Simulation summary

[r2SCAN meta-GGA] (11-1)-oriented monoclinic Rb2GeSe3 surface in C2/m: adsorption energy of whole CH4 in r2SCAN = -0.11 eV
[r2SCAN meta-GGA] (110)-oriented cubic indium monoarsenide surface in F-43m: adsorption energy of whole CH4 in r2SCAN = -0.10 eV
[r2SCAN meta-GGA] (001)-oriented orthorhombic Er2Ir2Al surface in Immm: adsorption energy of whole CH4 in r2SCAN = -0.13 eV
[r2SCAN meta-GGA] BaAgInSn2 in I-4m2, (103) surface: adsorption energy of whole CH4 in r2SCAN = -0.15 eV